Computed values

a-As23Ge11Se66 was studied in r2SCAN+rVV10 (remark: a learned potential made the glass; this method failed its lab check; its conductivities tend to be low), where its Allen-Feldman thermal conductivity (100 K) equals 0.127 W/(m K), its Allen-Feldman thermal conductivity (150 K) equals 0.135 W/(m K), its Allen-Feldman thermal conductivity (200 K) equals 0.139 W/(m K), its Allen-Feldman thermal conductivity (250 K) equals 0.141 W/(m K), its Allen-Feldman thermal conductivity (400 K) equals 0.143 W/(m K) and its Allen-Feldman thermal conductivity (500 K) equals 0.143 W/(m K).

Within r2SCAN+rVV10, a-Sn14As5Se72Te9 (remark: a learned potential made the glass; its conductivities tend to be high) is found to have a Cahill-Pohl minimum thermal conductivity at 300 K of 0.24 W/(m K), a Cahill-Pohl minimum thermal conductivity at high temperature of 0.24 W/(m K), a longitudinal speed of sound of 2.09 km/s and a transverse speed of sound of 1.10 km/s.